| Formula | Space group | System | Functional | Hydrogen–oxygen bond distance in the defect center [Å] | d(H···O) from the defect H to the closest acceptor it faces [Å] |
|---|---|---|---|---|---|
| HfO2 | Pca21 | Zr on Hf's site next to interstitial H, charge +1, C1 symmetry | PBEsol at r²SCAN's lattice | 0.992 | 1.921 |